DFT results

crystal  symmetry  system  theory  remark  result
tetragonal Ba2 O6 Ti1 Zr1  P4/mmm  -  r2SCAN+rVV10  doubtful  hole effective mass (harmonic mean over directions) 1.345 m0
NaCaP  P-62m  -  DFT-PBEsol  -  hole effective mass (harmonic mean over directions) 0.438 m0; Hill shear modulus 33.24 GPa; aggregate Young's modulus Y (VRH) 80.17 GPa; single-crystal elastic constant C11 85.25 GPa; single-crystal elastic constant C12 24.38 GPa
tetragonal ordered MgS₀.₈Se₀.₂  I4̄m2  -  DFT-r2SCAN  doubtful  hole effective mass (harmonic mean over directions) 1.042 m0
clinopyroxene MgGeO₃  C2/c  at 4.5 GPa  DFT-PBE  -  hole effective mass (harmonic mean over directions) 2.038 m0
monoclinic Cd1 Mg1 O4 Zn2  Pm  -  optB88-vdW  -  hole effective mass (harmonic mean over directions) 0.595 m0
beta-quartz SiO₂  -  under uniaxial strain of +3% in the [0001] direction  TPSS  doubtful  hole effective mass (harmonic mean over directions) 2.216 m0
monoclinic As2 Ge1 O1 Si1  Cc  (100)-plane biaxial strain: -2.4%  DFT (LDA)  -  hole effective mass (harmonic mean over directions) 0.443 m0
half-Heusler LiZnP  -  +2.25% uniaxial deformation along [110], cell otherwise fixed  SCAN  -  hole effective mass (harmonic mean over directions) 0.243 m0; strain energy per atom 3.426 meV atom⁻¹; σ (uniaxial, tension positive) 3.117 GPa
monoclinic Cd1 Mg1 O6 Zn4  P2/m  -  DFT-PBEsol  doubtful  hole effective mass (harmonic mean over directions) 0.710 m0
PbMg5S3Se3  Cm  at 2 GPa  DFT-PBEsol  doubtful  hole effective mass (harmonic mean over directions) 1.198 m0
orthorhombic Br1 F3  Cmc2₁  -  vdW-DF-C09  doubtful: it relaxed to a cell whose proportions differ from the given one's by over 8%  hole effective mass (harmonic mean over directions) 1.643 m0
trigonal ordered CdS₀.₇₅Se₀.₂₅  P3m1  under biaxial strain of -1.5% in the (0001) plane, other dimensions fixed  GLLB-SC  -  hole effective mass (harmonic mean over directions) 0.428 m0
monoclinic Cd1 Mg1 O8 W2  P2  under uniaxial strain of +2.4% in the [001] direction  DFT-PBE  doubtful  hole effective mass (harmonic mean over directions) 2.325 m0
rhombohedral Al1 N2 Y1  R3̄m  -  DFT-PBEsol  -  hole effective mass (harmonic mean over directions) 0.448 m0; Hill shear modulus 101.2 GPa; aggregate Young's modulus Y (VRH) 259.6 GPa; single-crystal elastic constant C11 350.1 GPa; single-crystal elastic constant C12 138.3 GPa
monoclinic ordered Mg₀.₂₅Zn₀.₇₅Te  Cm  -  PBE+D3(BJ)  -  hole effective mass (harmonic mean over directions) 0.262 m0
trigonal Al3 As2 Sb1  P3m1  -  DFT-r2SCAN  -  hole effective mass (harmonic mean over directions) 0.300 m0